Calculated properties

Crystal  Space group  Case  Method  Remark  Result
Ta4Nb2VC7  R3m  Sn substituting for Ta (site 3 of 4), 8.33% Sn  GGA-PBEsol  -  density of states within about 0.4 eV of the Fermi level 0.359 states/eV per atom
fluorite-type Al2Pt  No. 225  -  WC  -  density of states within about 0.4 eV of the Fermi level 0.395 states/eV per atom
PS6Se11Sn6Ti3  No. 8  -  r2SCAN+D3(BJ)  -  density of states within about 0.4 eV of the Fermi level 0.382 states/eV per atom
δ-NTi  -  -  SCAN  -  density of states within about 0.4 eV of the Fermi level 0.404 states/eV per atom
SbSi2Te3Y6  No. 2  neutral antimony-on-tellurium antisite defect (site 1 of 2), 36-atom cell  r2SCAN+SOC  -  density of states within about 0.4 eV of the Fermi level 0.185 states/eV per atom
C5Ta3Ti2  No. 166  neutral vacancy on the carbon sublattice (next to 3 Ta and 3 Ti), 40-atom cell  GGA-PBEsol  -  density of states within about 0.4 eV of the Fermi level 0.289 states/eV per atom
GeSn2Te4  No. 12  -  HISS+SOC  -  density of states within about 0.4 eV of the Fermi level 0.320 states/eV per atom
S2Se2VW  No. 1  -  r2SCAN+D3(BJ)  -  density of states within about 0.4 eV of the Fermi level 0.496 states/eV per atom
CN5Ta5V  No. 156  neutral vacancy on the tantalum sublattice (site 2 of 5), 48-atom cell  r²SCAN  -  density of states within about 0.4 eV of the Fermi level 0.269 states/eV per atom
Ba2Nb5O9  No. 123  hafnium substitutional on niobium (4-fold site), 10% Hf  r2SCAN+SOC  -  density of states within about 0.4 eV of the Fermi level 0.210 states/eV per atom
TiNbS4  P2/m  -  GFN1-xTB (tight binding)  doubtful: it relaxed to a cell whose proportions differ from the given one's by over 8%  density of states within about 0.4 eV of the Fermi level 1.125 states/eV per atom; energy of mixing from TiS2 and NbS2 in the P-3m1 structure 18.37 meV/atom
InTi2  No. 139  silver substitutional on indium, 1 in 9  r²SCAN  -  density of states within about 0.4 eV of the Fermi level 0.853 states/eV per atom